Simulation summary

With DFT (PBEsol), we obtain for the band of the Si-O stretch of OH bonded to Si (mixed with the bend of OH bonded to Si; motion of the slab's own bonds; one mode per cell) at the reacting site before the step O-Hf(OMe)3* → O-HfH(OMe)2* + H2C=O (earlier: Hf(OMe)4 monomer binds at O-H and loses OMe as MeOH) on alpha-cristobalite SiO$_2$ (101) surface carrying 4.9 × 10¹⁴ single silanols/cm² (simulation cell of 1.6 nm²) (remark: not checked against measurements; rough, from few k-points) an infrared intensity per cell, sum of the two in-plane polarizations of 59 km/mol.
With HSE06 on r²SCAN geometries, we obtain for the recoil ejection of TiF from the surface of fluorinated anatase TiO2(001), with 4.7 terminal F per nm² (kick along the outward normal to the group TiF as a whole, which has 4 Ti-O bonds to the surface and whose Ti lies 1.45 Å below the highest atom, 1.28 nm² cell at 0 K) (remark: not checked against measurements) an unrelaxed removal energy of neutral TiF (all atoms fixed) of 16.29 eV.
Calculations on gaseous Ga(OMe)3 (name: trimethoxogallium) with binary-encounter-Bethe (BEB) theory on G0W0 levels//ωB97X-D3(BJ) (remark: not checked against measurements) yield a total electron-impact ionization cross section at 100 eV of 17.1 Å², a total electron-impact ionization cross section at 200 eV of 14.4 Å², a total electron-impact ionization cross section at 500 eV of 8.95 Å² and a total electron-impact ionization cross section at 1000 eV of 5.60 Å².
With r²SCAN+rVV10, we obtain for wz-AlN:Zn,Hf with 8.33% Zn and 8.33% Hf as percentages of all cation sites ((0001) thin film, in-plane biaxial strain -2%, one Al$_{40}$Zn$_4$Hf$_4$N$_{48}$ quasirandom supercell, homogeneous ferroelectric switching along the path through the planar h-BN-like configuration) (remark: this method missed its lab check; real films switch at far lower fields) an E$_c$,int from the path's maximum slope, forward direction of 41.1 MV/cm and an intrinsic E$_c$ from the steepest slope of the path (backward) of 40.8 MV/cm.
Calculations on AlP [F$\bar{4}$3m] (under (111)[$\bar{1}$$\bar{1}$2] shear, all other stress components relaxed) with HSE06 on r²SCAN geometries (remark: the same calculation in r2SCAN missed its lab check; in r2SCAN an instability sets in before the peak) yield an ideal shear strength (estimated at the r2SCAN peak strain) of 16.3 GPa.
Calculations on the ligand transfer F* + BCl3 → Cl* + BFCl2, which hands Cl to a top Sc atom (originally bonded to 5 F; already with 2 Cl in place of as many F) on ScF$_3$(100) slab at its fivefold-coordinated site (cell area 1.62 nm²) with RPBE//r²SCAN+rVV10 (remark: r2SCAN+rVV10 missed its lab check on barriers; a higher saddle may lie on the way; other bonds change too; the saddle covers only a later part of the step; the saddle covers only part of the step) yield a transition-state energy relative to the adsorbed products of 0.78 eV.
With a mean-field microkinetic model on rev-vdW-DF2 (worse than guessing on published processes), we obtain for thermal ALD of tungsten films on W(110) from WO$_2$Cl$_2$, with (CH$_3$)$_3$CNH$_2$ as the second reactant (doses: 10 Pa for 2 s then 100 Pa for 10 s, with 5 s purges) (remark: this model missed its lab check; saturation is unsure, as dense layers rebuild the surface; no growth of W; that may be false, as this functional puts deposition too far uphill) a net W loading per cycle at T = 100 °C of 0.00 atoms/nm², a net W loading per cycle at T = 200 °C of 0.00 atoms/nm², a net W loading per cycle at T = 300 °C of 0.00 atoms/nm² and a net W loading per cycle at T = 400 °C of 0.00 atoms/nm².
With rev-vdW-DF2, we obtain for the elementary step CH$_3$OH* → CH$_3$* + OH* over Al/Cu-terminated η2-CuAl(001) with lattice axes ordered b < c < a (remark: this method missed its lab check) an activation energy from the adsorbed reactant of 1.21 eV and a transition-state energy relative to the gas-phase reactant of 0.23 eV.